Calculated properties

Q: What does HISS + one-dimensional multiphonon theory with HSE06 coupling give for Ta at an interstitial site in hexagonal gallium mononitride (net spin 1 μB at charge +4 and 0 μB at charge +3, in a metastable form at charge +4) (remark: the same atoms are lower as another defect; an unsure charge correction; other routes probably dominate; the repulsion is overstated; such values missed their lab check badly, and real capture can be far faster)?
A: The hole capture cross section by direct multiphonon emission at room temperature for the defect in charge state +3 is 2.2e-23 cm².